Computed values

With DFT-r2SCAN, we obtain for a neutral Rh vacancy defect in Sr₂Rh₃Sn (R3̄m, rhombohedral) (24-atom cell, from the pure elements) a formation energy E_f of 1.05 eV.